Simulation summary

Compound; Space group; Functional; Result
Mg4RhPtSi2; P-6m2; DFT-r2SCAN; "plasma energy 4.82 eV; rms electron group velocity at E_F 9.54 ×10⁵ m/s; λ × ρ_0 20.9 ×10⁻¹⁶ Ω m²; lowest free-carrier plasma energy 0.94 eV; largest intraband plasma frequency 5.87 eV; ρλ product along the best axis 14.2 ×10⁻¹⁶ Ω m²"
Ca2SnO2S2; C2/m; DFT-r2SCAN; "S 3p electron count per atom (filled states) 5.0; occupied S 3p band center relative to the valence band maximum -1.49 eV"